DFT results

We ran r²SCAN+D3(BJ) on GaGeP (P3m1) and found that its average volume per atom is 20.9 Å³/atom.